Calculated properties

## Rb2BaCd2Se2S2 [Cm]
r²SCAN results
V/N: 32.7 Å³ per atom